Relaxed structures from a DFT study of a neutral N atom on Si's site in clean Si(001)-2×1, with its top two layers of Ge

They can include metastable forms and reference structures, such as a clean host or a free molecule. Learned potentials proposed many of the starting structures, and made any amorphous part.

A slab (Ge32H32NSi191, net moment 1 μB), relaxed in r2SCAN+rVV10 with the first 64 atoms held:
256
Lattice="15.3748 0 0 0 15.3748 0 0 0 32.5" pbc="T T F"
H 1.133 1.922 6
H 2.711 1.922 6
H 4.977 1.922 6
H 6.554 1.922 6
H 8.82 1.922 6
H 10.398 1.922 6
H 12.664 1.922 6
H 14.242 1.922 6
H 1.133 5.766 6
H 2.711 5.766 6
H 4.977 5.766 6
H 6.554 5.766 6
H 8.82 5.766 6
H 10.398 5.766 6
H 12.664 5.766 6
H 14.242 5.766 6
H 1.133 9.609 6
H 2.711 9.609 6
H 4.977 9.609 6
H 6.554 9.609 6
H 8.82 9.609 6
H 10.398 9.609 6
H 12.664 9.609 6
H 14.242 9.609 6
H 1.133 13.453 6
H 2.711 13.453 6
H 4.977 13.453 6
H 6.554 13.453 6
H 8.82 13.453 6
H 10.398 13.453 6
H 12.664 13.453 6
H 14.242 13.453 6
Si 0 1.922 6.968
Si 3.844 1.922 6.968
Si 7.687 1.922 6.968
Si 11.531 1.922 6.968
Si 0 5.766 6.968
Si 3.844 5.766 6.968
Si 7.687 5.766 6.968
Si 11.531 5.766 6.968
Si 0 9.609 6.968
Si 3.844 9.609 6.968
Si 7.687 9.609 6.968
Si 11.531 9.609 6.968
Si 0 13.453 6.968
Si 3.844 13.453 6.968
Si 7.687 13.453 6.968
Si 11.531 13.453 6.968
Si 0 0 8.327
Si 3.844 0 8.327
Si 7.687 0 8.327
Si 11.531 0 8.327
Si 0 3.844 8.327
Si 3.844 3.844 8.327
Si 7.687 3.844 8.327
Si 11.531 3.844 8.327
Si 0 7.687 8.327
Si 3.844 7.687 8.327
Si 7.687 7.687 8.327
Si 11.531 7.687 8.327
Si 0 11.531 8.327
Si 3.844 11.531 8.327
Si 7.687 11.531 8.327
Si 11.531 11.531 8.327
Si 5.766 -0.001 9.685
Si 9.609 -0.001 9.682
Si 13.452 -0.001 9.685
Si 1.922 3.842 9.684
Si 5.766 3.843 9.686
Si 9.609 3.843 9.682
Si 13.453 3.843 9.686
Si 1.922 7.689 9.684
Si 5.766 7.688 9.686
Si 9.609 7.688 9.682
Si 13.452 7.688 9.686
Si 1.922 11.536 9.685
Si 5.766 11.532 9.685
Si 9.609 11.533 9.682
Si 13.452 11.532 9.685
Si 1.922 15.37 9.685
Si 1.922 1.917 11.039
Si 5.767 1.92 11.045
Si 9.609 1.92 11.037
Si 13.451 1.92 11.045
Si 1.922 5.766 11.039
Si 5.766 5.766 11.044
Si 9.609 5.766 11.036
Si 13.452 5.766 11.044
Si 1.922 9.614 11.039
Si 5.767 9.611 11.045
Si 9.609 9.611 11.037
Si 13.452 9.611 11.045
Si 5.768 13.453 11.046
Si 9.609 13.453 11.041
Si 13.45 13.453 11.046
Si 1.922 13.453 11.053
Si 0.002 1.917 12.399
Si 3.841 1.916 12.399
Si 7.693 1.919 12.4
Si 11.525 1.92 12.4
Si 0.002 5.765 12.4
Si 3.842 5.766 12.4
Si 7.692 5.765 12.398
Si 11.526 5.766 12.398
Si 0.002 9.615 12.399
Si 3.842 9.615 12.399
Si 7.694 9.611 12.4
Si 11.525 9.612 12.4
Si 3.85 13.452 12.409
Si 7.692 13.452 12.404
Si 11.526 13.453 12.405
Si 15.368 13.454 12.409
Si 3.85 0 13.768
Si 7.699 0 13.764
Si 11.523 0.001 13.764
Si 15.369 0.002 13.77
Si 0.002 3.839 13.753
Si 3.836 3.839 13.753
Si 7.693 3.842 13.755
Si 11.519 3.843 13.756
Si 0.008 7.692 13.753
Si 3.841 7.693 13.753
Si 7.699 7.688 13.756
Si 11.525 7.69 13.755
Si 3.85 11.529 13.77
Si 7.695 11.53 13.764
Si 11.52 11.532 13.764
Si 15.368 11.531 13.768
Si 5.782 0.003 15.122
Si 13.438 0.01 15.126
Si 1.918 3.839 15.121
Si 5.764 3.837 15.097
Si 9.605 3.843 15.13
Si 13.448 3.839 15.097
Si 1.925 7.692 15.121
Si 5.77 7.692 15.097
Si 9.613 7.688 15.13
Si 13.454 7.695 15.097
Si 1.921 11.538 15.121
Si 5.78 11.521 15.126
Si 9.607 11.533 15.14
Si 13.437 11.528 15.122
Si 1.923 15.368 15.121
Si 9.612 15.373 15.14
Si 5.757 5.765 16.432
Si 13.461 5.766 16.432
Si 1.918 1.912 16.478
Si 5.782 1.932 16.475
Si 9.606 1.924 16.501
Si 13.426 1.94 16.482
Si 1.922 5.766 16.476
Si 9.609 5.765 16.491
Si 1.926 9.619 16.478
Si 5.793 9.591 16.482
Si 9.613 9.607 16.501
Si 13.436 9.599 16.475
Si 1.922 13.453 16.493
Si 5.782 13.45 16.473
Si 9.609 13.453 16.51
Si 13.436 13.456 16.473
Si 3.857 1.91 17.817
Si 15.354 1.914 17.82
Si 3.862 5.76 17.813
Si 7.65 5.767 17.809
Si 11.568 5.764 17.809
Si 15.357 5.771 17.813
Si 3.865 9.617 17.82
Si 15.362 9.621 17.817
Si 3.868 13.45 17.83
Si 15.351 13.456 17.83
Si 7.689 1.935 17.867
Si 11.515 1.951 17.877
Si 7.703 9.58 17.877
Si 11.529 9.596 17.867
Si 7.68 13.45 17.866
Si 11.538 13.456 17.865
Si 7.65 0.008 19.222
Si 11.528 0.017 19.218
Si 15.322 -0.001 19.19
Si 3.869 3.831 19.162
Si 15.362 3.842 19.156
Si 7.686 3.886 19.209
Si 11.531 3.898 19.236
Si 7.687 7.632 19.237
Si 11.533 7.645 19.209
Si 3.856 7.69 19.156
Si 15.349 7.7 19.162
Si 3.897 11.532 19.19
Si 7.691 11.514 19.218
Si 11.569 11.523 19.222
Si 15.353 11.535 19.185
Si 3.865 15.371 19.185
Si 9.585 0.074 20.536
Si 1.928 3.847 20.465
Si 1.916 7.686 20.466
Si 1.937 11.535 20.468
Si 9.634 11.457 20.536
Si 1.908 15.373 20.469
Si 13.43 -0.001 20.621
Si 5.762 3.826 20.565
Si 13.485 3.826 20.573
Si 9.589 4.14 20.587
Si 9.63 7.39 20.587
Si 5.734 7.705 20.573
Si 13.456 7.705 20.565
Si 5.788 11.531 20.621
Si 13.479 11.534 20.628
Si 5.74 15.371 20.628
N 9.609 5.765 21.5
Si 1.922 1.924 21.794
Si 9.603 2.1 21.847
Si 1.922 5.767 21.806
Si 9.616 9.431 21.847
Si 1.922 9.61 21.794
Si 1.922 13.454 21.806
Si 9.609 13.453 21.826
Si 5.796 5.762 21.878
Si 13.422 5.769 21.877
Si 5.759 1.931 21.988
Si 13.467 1.923 21.984
Si 5.751 9.607 21.984
Si 13.459 9.6 21.987
Si 5.769 13.448 22.009
Si 13.45 13.457 22.009
Ge 11.229 5.71 22.916
Ge 7.988 5.82 22.917
Ge 0.058 1.782 23.336
Ge 3.785 2.063 23.333
Ge 11.504 2.083 23.332
Ge 3.849 5.634 23.333
Ge 15.37 5.894 23.332
Ge 7.714 9.448 23.332
Ge 0.058 9.466 23.333
Ge 3.785 9.747 23.335
Ge 3.79 13.315 23.347
Ge 0.055 13.588 23.346
Ge 7.708 1.763 23.369
Ge 11.51 9.768 23.369
Ge 11.477 13.342 23.36
Ge 7.742 13.563 23.36
Ge 8.695 3.829 24.062
Ge 10.523 7.702 24.059
Ge 2.877 0.002 24.177
Ge 10.568 0.04 24.171
Ge 0.952 3.851 24.162
Ge 2.89 7.677 24.161
Ge 0.967 11.526 24.177
Ge 8.65 11.491 24.172
Ge 11.049 4.071 24.784
Ge 8.169 7.46 24.783
Ge 0.512 0.002 25.03
Ge 3.328 3.852 25.015
Ge 0.515 7.676 25.015
Ge 3.332 11.526 25.031
Ge 11.003 11.542 25.028
Ge 8.215 15.363 25.027

A slab (Ge32H32NSi191, net moment 1 μB), relaxed in r2SCAN+rVV10 with the first 64 atoms held:
256
Lattice="15.3748 0 0 0 15.3748 0 0 0 32.5" pbc="T T F"
H 1.133 1.922 6
H 2.711 1.922 6
H 4.977 1.922 6
H 6.554 1.922 6
H 8.82 1.922 6
H 10.398 1.922 6
H 12.664 1.922 6
H 14.242 1.922 6
H 1.133 5.766 6
H 2.711 5.766 6
H 4.977 5.766 6
H 6.554 5.766 6
H 8.82 5.766 6
H 10.398 5.766 6
H 12.664 5.766 6
H 14.242 5.766 6
H 1.133 9.609 6
H 2.711 9.609 6
H 4.977 9.609 6
H 6.554 9.609 6
H 8.82 9.609 6
H 10.398 9.609 6
H 12.664 9.609 6
H 14.242 9.609 6
H 1.133 13.453 6
H 2.711 13.453 6
H 4.977 13.453 6
H 6.554 13.453 6
H 8.82 13.453 6
H 10.398 13.453 6
H 12.664 13.453 6
H 14.242 13.453 6
Si 0 1.922 6.968
Si 3.844 1.922 6.968
Si 7.687 1.922 6.968
Si 11.531 1.922 6.968
Si 0 5.766 6.968
Si 3.844 5.766 6.968
Si 7.687 5.766 6.968
Si 11.531 5.766 6.968
Si 0 9.609 6.968
Si 3.844 9.609 6.968
Si 7.687 9.609 6.968
Si 11.531 9.609 6.968
Si 0 13.453 6.968
Si 3.844 13.453 6.968
Si 7.687 13.453 6.968
Si 11.531 13.453 6.968
Si 0 0 8.327
Si 3.844 0 8.327
Si 7.687 0 8.327
Si 11.531 0 8.327
Si 0 3.844 8.327
Si 3.844 3.844 8.327
Si 7.687 3.844 8.327
Si 11.531 3.844 8.327
Si 0 7.687 8.327
Si 3.844 7.687 8.327
Si 7.687 7.687 8.327
Si 11.531 7.687 8.327
Si 0 11.531 8.327
Si 3.844 11.531 8.327
Si 7.687 11.531 8.327
Si 11.531 11.531 8.327
Si 5.766 -0.001 9.685
Si 13.452 -0.001 9.685
Si 1.922 3.842 9.683
Si 5.766 3.843 9.686
Si 9.609 3.843 9.681
Si 13.452 3.843 9.686
Si 1.922 7.69 9.684
Si 5.766 7.688 9.686
Si 9.609 7.688 9.681
Si 13.453 7.688 9.686
Si 1.922 11.536 9.685
Si 5.766 11.532 9.685
Si 9.609 11.533 9.682
Si 13.452 11.532 9.685
Si 1.922 15.37 9.685
Si 9.609 15.373 9.682
Si 1.923 1.917 11.038
Si 5.767 1.92 11.045
Si 9.609 1.92 11.036
Si 13.452 1.92 11.045
Si 1.922 5.766 11.039
Si 5.766 5.765 11.044
Si 9.609 5.766 11.036
Si 13.452 5.766 11.044
Si 1.923 9.615 11.04
Si 5.766 9.611 11.045
Si 9.609 9.611 11.037
Si 13.451 9.611 11.045
Si 5.768 13.453 11.046
Si 9.609 13.453 11.042
Si 13.45 13.453 11.046
Si 1.923 13.453 11.053
Si 0.004 1.917 12.398
Si 3.841 1.916 12.399
Si 7.693 1.92 12.399
Si 11.525 1.92 12.399
Si 0.003 5.765 12.399
Si 3.841 5.765 12.4
Si 7.692 5.765 12.398
Si 11.525 5.766 12.398
Si 0.002 9.613 12.398
Si 3.842 9.616 12.401
Si 7.693 9.612 12.4
Si 11.524 9.612 12.4
Si 3.851 13.454 12.411
Si 7.692 13.453 12.405
Si 11.526 13.453 12.405
Si 15.369 13.451 12.409
Si 3.849 0.002 13.771
Si 7.694 0.001 13.764
Si 11.52 0.001 13.763
Si 15.371 0.001 13.767
Si 0.009 3.839 13.752
Si 3.84 3.838 13.753
Si 7.698 3.842 13.755
Si 11.525 3.842 13.754
Si 0.003 7.691 13.752
Si 3.834 7.692 13.753
Si 7.692 7.689 13.755
Si 11.518 7.689 13.755
Si 3.853 11.532 13.772
Si 7.699 11.531 13.764
Si 11.523 11.53 13.764
Si 15.371 11.528 13.769
Si 5.78 0.011 15.127
Si 9.606 0 15.14
Si 13.439 0.006 15.118
Si 1.925 3.838 15.122
Si 5.769 3.839 15.097
Si 9.612 3.844 15.129
Si 13.455 3.838 15.094
Si 1.917 7.69 15.123
Si 5.761 7.696 15.095
Si 9.604 7.689 15.129
Si 13.448 7.691 15.095
Si 1.924 11.535 15.123
Si 5.786 11.53 15.128
Si 9.611 11.533 15.141
Si 13.441 11.52 15.123
Si 1.921 15.365 15.124
Si 5.751 5.767 16.429
Si 13.459 5.764 16.431
Si 1.925 1.91 16.479
Si 5.789 1.941 16.484
Si 9.61 1.926 16.5
Si 13.438 1.935 16.472
Si 1.919 5.763 16.48
Si 9.605 5.766 16.491
Si 1.918 9.616 16.48
Si 5.781 9.597 16.478
Si 9.605 9.607 16.5
Si 13.429 9.589 16.48
Si 1.924 13.449 16.496
Si 5.787 13.46 16.478
Si 9.61 13.455 16.509
Si 13.444 13.452 16.464
Si 3.862 1.915 17.824
Si 15.36 1.905 17.818
Si 3.859 5.771 17.815
Si 7.643 5.771 17.806
Si 11.564 5.768 17.807
Si 15.352 5.755 17.815
Si 3.856 9.618 17.821
Si 15.355 9.61 17.822
Si 15.351 13.441 17.83
Si 3.871 13.453 17.833
Si 11.53 1.94 17.863
Si 7.701 1.957 17.878
Si 7.688 9.596 17.87
Si 11.518 9.581 17.871
Si 7.687 13.462 17.874
Si 11.547 13.452 17.852
Si 7.697 0.031 19.228
Si 11.584 0.01 19.208
Si 3.85 3.843 19.161
Si 15.34 3.824 19.163
Si 7.666 3.908 19.233
Si 11.523 3.888 19.211
Si 7.678 7.645 19.214
Si 11.533 7.635 19.23
Si 3.87 7.697 19.167
Si 15.36 7.682 19.161
Si 3.871 11.532 19.19
Si 7.651 11.524 19.221
Si 11.541 11.521 19.201
Si 15.322 11.523 19.194
Si 3.898 15.373 19.19
Si 15.356 15.361 19.182
Si 9.66 0.092 20.528
Si 1.905 3.847 20.467
Si 1.928 7.679 20.47
Si 1.909 11.53 20.469
Si 9.6 11.457 20.509
Si 1.937 15.366 20.468
Si 5.787 0.001 20.624
Si 5.724 3.836 20.583
Si 13.445 3.817 20.569
Si 9.605 4.167 20.575
Si 9.593 7.401 20.579
Si 5.757 7.711 20.578
Si 13.48 7.694 20.574
Si 5.745 11.528 20.635
Si 13.428 11.514 20.622
Si 13.483 15.352 20.625
N 9.603 5.781 21.492
Si 1.914 1.919 21.787
Si 1.907 5.762 21.819
Si 9.598 9.458 21.836
Si 1.922 9.605 21.795
Si 1.922 13.449 21.81
Si 9.618 13.457 21.809
Si 9.595 2.122 21.854
Si 5.79 5.775 21.895
Si 13.402 5.751 21.882
Si 5.736 1.927 21.985
Si 13.455 1.91 21.98
Si 5.78 9.603 22.009
Si 13.444 9.587 21.993
Si 13.444 13.428 22.011
Si 5.77 13.458 22.008
Ge 11.194 5.802 22.899
Ge 7.961 5.759 22.972
Ge 3.768 1.793 23.335
Ge 0.054 2.043 23.329
Ge 7.692 2.07 23.347
Ge 15.346 5.62 23.341
Ge 3.839 5.905 23.343
Ge 3.789 9.471 23.332
Ge 0.052 9.728 23.325
Ge 0.05 13.295 23.349
Ge 7.75 13.328 23.347
Ge 11.534 1.695 23.408
Ge 11.489 9.352 23.354
Ge 7.76 9.707 23.355
Ge 11.463 13.48 23.355
Ge 3.79 13.591 23.351
Ge 10.483 3.75 23.989
Ge 8.644 0.029 24.181
Ge 2.876 3.864 24.165
Ge 0.942 7.661 24.163
Ge 10.546 11.405 24.197
Ge 2.875 11.527 24.177
Ge 0.963 15.357 24.175
Ge 8.527 7.635 24.38
Ge 8.159 4.053 24.778
Ge 11.001 7.384 24.805
Ge 3.327 0.009 25.03
Ge 0.497 3.835 25.016
Ge 3.318 7.687 25.02
Ge 0.508 11.504 25.028
Ge 8.183 11.514 25.017
Ge 11.003 15.284 25.039

A slab (Ge32H32NSi191, net moment 1 μB), relaxed in r2SCAN+rVV10 with the first 64 atoms held:
256
Lattice="15.3748 0 0 0 15.3748 0 0 0 32.5" pbc="T T F"
H 1.133 1.922 6
H 2.711 1.922 6
H 4.977 1.922 6
H 6.554 1.922 6
H 8.82 1.922 6
H 10.398 1.922 6
H 12.664 1.922 6
H 14.242 1.922 6
H 1.133 5.766 6
H 2.711 5.766 6
H 4.977 5.766 6
H 6.554 5.766 6
H 8.82 5.766 6
H 10.398 5.766 6
H 12.664 5.766 6
H 14.242 5.766 6
H 1.133 9.609 6
H 2.711 9.609 6
H 4.977 9.609 6
H 6.554 9.609 6
H 8.82 9.609 6
H 10.398 9.609 6
H 12.664 9.609 6
H 14.242 9.609 6
H 1.133 13.453 6
H 2.711 13.453 6
H 4.977 13.453 6
H 6.554 13.453 6
H 8.82 13.453 6
H 10.398 13.453 6
H 12.664 13.453 6
H 14.242 13.453 6
Si 0 1.922 6.968
Si 3.844 1.922 6.968
Si 7.687 1.922 6.968
Si 11.531 1.922 6.968
Si 0 5.766 6.968
Si 3.844 5.766 6.968
Si 7.687 5.766 6.968
Si 11.531 5.766 6.968
Si 0 9.609 6.968
Si 3.844 9.609 6.968
Si 7.687 9.609 6.968
Si 11.531 9.609 6.968
Si 0 13.453 6.968
Si 3.844 13.453 6.968
Si 7.687 13.453 6.968
Si 11.531 13.453 6.968
Si 0 0 8.327
Si 3.844 0 8.327
Si 7.687 0 8.327
Si 11.531 0 8.327
Si 0 3.844 8.327
Si 3.844 3.844 8.327
Si 7.687 3.844 8.327
Si 11.531 3.844 8.327
Si 0 7.687 8.327
Si 3.844 7.687 8.327
Si 7.687 7.687 8.327
Si 11.531 7.687 8.327
Si 0 11.531 8.327
Si 3.844 11.531 8.327
Si 7.687 11.531 8.327
Si 11.531 11.531 8.327
Si 1.921 0 9.681
Si 5.766 0 9.687
Si 9.611 0 9.681
Si 13.453 0 9.696
Si 1.921 3.844 9.68
Si 5.765 3.844 9.685
Si 9.61 3.844 9.68
Si 13.453 3.845 9.688
Si 1.922 7.687 9.68
Si 5.766 7.687 9.686
Si 9.61 7.687 9.68
Si 13.453 7.687 9.688
Si 1.921 11.53 9.68
Si 5.765 11.531 9.685
Si 9.61 11.53 9.68
Si 13.453 11.53 9.688
Si 1.919 1.923 11.035
Si 5.766 1.923 11.047
Si 9.612 1.923 11.036
Si 1.921 5.766 11.036
Si 5.766 5.765 11.045
Si 9.61 5.766 11.036
Si 13.453 5.766 11.05
Si 1.921 9.609 11.036
Si 5.766 9.609 11.045
Si 9.61 9.609 11.036
Si 13.453 9.609 11.05
Si 1.92 13.452 11.035
Si 5.765 13.451 11.047
Si 9.612 13.452 11.036
Si 13.453 1.929 11.056
Si 13.453 13.445 11.056
Si 0.01 1.93 12.408
Si 3.835 1.923 12.396
Si 7.696 1.923 12.396
Si 11.521 1.932 12.409
Si 0.008 5.766 12.402
Si 3.837 5.766 12.397
Si 7.694 5.766 12.397
Si 11.524 5.768 12.403
Si 0.007 9.608 12.402
Si 3.837 9.609 12.397
Si 7.694 9.609 12.397
Si 11.524 9.608 12.403
Si 0.01 13.444 12.408
Si 11.521 13.444 12.409
Si 3.835 13.452 12.397
Si 7.696 13.451 12.397
Si 0.006 -0.001 13.754
Si 3.83 0 13.751
Si 7.698 0 13.75
Si 11.523 0.001 13.754
Si 3.833 3.845 13.755
Si 7.702 3.844 13.756
Si 0.021 3.855 13.774
Si 11.515 3.857 13.775
Si 0.009 7.687 13.761
Si 3.833 7.688 13.755
Si 7.693 7.687 13.755
Si 11.517 7.688 13.763
Si 0.021 11.519 13.774
Si 3.833 11.53 13.755
Si 7.702 11.529 13.756
Si 11.515 11.519 13.775
Si 1.917 0 15.127
Si 5.764 0 15.083
Si 9.611 0 15.125
Si 13.452 0 15.094
Si 5.768 3.838 15.083
Si 13.456 3.847 15.102
Si 1.923 7.687 15.138
Si 5.763 7.688 15.093
Si 9.6 7.687 15.14
Si 13.451 7.687 15.098
Si 5.768 11.537 15.083
Si 13.457 11.528 15.102
Si 1.94 3.862 15.158
Si 9.596 3.864 15.16
Si 1.94 11.512 15.159
Si 9.596 11.51 15.16
Si 5.768 1.919 16.433
Si 13.456 1.92 16.446
Si 5.765 5.757 16.431
Si 5.764 9.619 16.431
Si 5.769 13.456 16.433
Si 13.455 13.455 16.446
Si 1.918 1.921 16.494
Si 9.618 1.92 16.493
Si 1.946 5.795 16.536
Si 9.579 5.798 16.541
Si 13.452 5.77 16.451
Si 1.947 9.579 16.537
Si 9.58 9.577 16.541
Si 13.454 9.605 16.451
Si 1.919 13.454 16.495
Si 9.618 13.454 16.493
Si 3.87 1.916 17.812
Si 7.667 1.92 17.809
Si 11.564 1.914 17.832
Si 15.348 1.919 17.834
Si 11.552 5.769 17.833
Si 15.351 5.766 17.835
Si 11.554 9.604 17.833
Si 15.352 9.608 17.836
Si 3.872 13.46 17.811
Si 7.668 13.455 17.81
Si 11.563 13.458 17.833
Si 15.347 13.455 17.833
Si 3.922 5.801 17.87
Si 7.601 5.799 17.88
Si 3.922 9.574 17.873
Si 7.601 9.577 17.878
Si 3.898 0 19.173
Si 7.676 0.001 19.161
Si 11.597 -0.001 19.205
Si 15.346 -0.001 19.197
Si 3.874 3.841 19.157
Si 7.642 3.838 19.166
Si 11.561 3.839 19.18
Si 15.321 3.841 19.192
Si 0.009 7.687 19.184
Si 11.535 7.687 19.187
Si 3.873 11.536 19.159
Si 7.643 11.537 19.167
Si 11.562 11.532 19.181
Si 15.321 11.534 19.192
Si 4.136 7.685 19.311
Si 7.397 7.689 19.311
Si 1.918 3.844 20.449
Si 2.03 7.686 20.44
Si 9.507 7.691 20.42
Si 1.943 -0.001 20.46
Si 9.625 0.004 20.461
Si 9.6 3.844 20.453
N 5.768 7.686 20.487
Si 1.917 11.537 20.45
Si 9.6 11.53 20.453
Si 5.798 0.002 20.579
Si 13.431 3.84 20.63
Si 5.752 3.94 20.57
Si 13.467 7.686 20.628
Si 5.752 11.437 20.571
Si 13.431 11.53 20.63
Si 13.48 15.373 20.66
Si 5.779 6.068 21.696
Si 5.783 9.311 21.697
Si 1.943 1.925 21.786
Si 9.622 1.927 21.794
Si 1.91 5.772 21.769
Si 9.614 5.784 21.751
Si 1.91 9.605 21.761
Si 9.613 9.593 21.76
Si 1.941 13.453 21.796
Si 9.622 13.452 21.786
Si 5.784 1.965 21.946
Si 5.782 13.415 21.947
Si 13.459 1.932 22.034
Si 13.44 5.763 22.007
Si 13.44 9.606 22.008
Si 13.46 13.437 22.035
Ge 7.67 5.735 23.16
Ge 3.866 5.996 23.178
Ge 3.864 9.396 23.169
Ge 7.663 9.661 23.17
Ge 3.834 1.786 23.296
Ge 0.096 2.065 23.345
Ge 7.734 2.064 23.307
Ge 0.061 5.626 23.328
Ge 11.443 5.899 23.324
Ge 11.446 9.461 23.333
Ge 0.066 9.728 23.32
Ge 7.739 13.328 23.298
Ge 3.838 13.605 23.306
Ge 11.462 1.799 23.368
Ge 0.089 13.29 23.359
Ge 11.457 13.56 23.357
Ge 3.023 3.906 24.057
Ge 1.008 7.677 24.132
Ge 8.656 7.697 24.127
Ge 3.023 11.483 24.058
Ge 8.646 0.008 24.171
Ge 10.489 3.861 24.179
Ge 10.489 11.501 24.183
Ge 1 15.365 24.166
Ge 8.063 3.935 24.908
Ge 3.392 7.698 24.943
Ge 8.063 11.465 24.911
Ge 3.377 0.01 25.003
Ge 0.667 3.872 24.993
Ge 11.006 7.678 25.036
Ge 0.666 11.479 24.994
Ge 11.006 15.364 25.03
